Simulation summary

With BLYP, we obtain for θ-TaN (P-6m2) a density of electronic states g(E) within roughly 0.4 eV on either side of the Fermi level of 0.060 states/eV per atom.

Calculations on monoclinic W2NbTaGe2Si6 (Pc) (periodic 2/2 multilayer) with DFT (LDA) yield a density of electronic states g(E) within roughly 0.4 eV on either side of the Fermi level of 0.259 states/eV per atom.

With PBE+D3(BJ), we obtain for a sheet of PtSSe (two layers, turned 180°, Se over S) (remark: doubtful) an electron affinity of 5.36 eV.

With PBE+D3(BJ), we obtain for an ultrathin sheet of GaSe (gallium selenide) an electron affinity of 3.80 eV.

With DFT-PBE, we obtain for rhombohedral Mg2SeSO2 (R3m) (periodic 1/1 multilayer) a calculated band gap Eg of 0.00 eV.

With DFT-PBEsol, we obtain for cubic perovskite cesium lead fluoride a calculated band gap Eg of 2.60 eV.

With MACE-MPA-0 (machine-learned potential), we obtain for NbSiCSn (Pmn21) (remark: doubtful: it relaxed to a cell whose proportions differ from the given one's by over 8%) a mean atomic volume of 15.7 Å³/atom.

With DFT-r2SCAN, we obtain for trigonal Zn2SSe (P3m1) a formation energy per atom of -0.90 eV/atom.

With PBE+D3(BJ), we obtain for an ultrathin sheet of TiS2 (titanium disulfide) (bilayer, one layer rotated by 180°, S directly above Ti) an interlayer binding energy of the bilayer of 0.449 J/m2.

With MACE-MPA-0 (machine-learned potential), we obtain for trigonal Al2B2N2AsP (P3m1) (periodic 3/3 multilayer) a mean atomic volume of 12.2 Å³/atom.

Calculations on monoclinic Ni2Co2Si3Ge (Pm) with DFT-PBE yield an average bond length from Ni to its 10 closest atoms of 2.515 Å.

Calculations on a sheet of Ga2SeS with PBE+D3(BJ) (remark: doubtful) yield an electron affinity of 3.97 eV.

Calculations on rhombohedral Sn2BiLiO6 (R3) with DFT (LDA) yield a me* of 0.95 m₀.

Calculations on cubic AlLaO3 (Pm-3m) with DFT-PBEsol yield a formation energy per atom of -3.40 eV/atom. When La2Al2O6 (R-3c) is measured, the formation enthalpy is -3588 kJ/mol, or -3.7185 eV/atom (298 K).

Calculations on tetragonal Zn4S2TeSe (P-4m2) (periodic 1/1 multilayer) with DFT-PBE yield a D_calc of 4.761 g cm⁻³, a ⟨dNN⟩ of 2.436 Å, a cell length a of 4.042 Å, a cell length c of 11.36 Å, an average bond length from Se to its 4 closest atoms of 2.478 Å and an average bond length from Te to its 4 closest atoms of 2.615 Å.

With DFT-PBEsol, we obtain for trigonal AlGaCO (P3m1) a cell length a of 3.295 Å, a cell length c of 5.092 Å, a D_calc of 4.326 g cm⁻³, a ⟨dNN⟩ of 1.915 Å and an average bond length from C to its 4 closest atoms of 1.943 Å.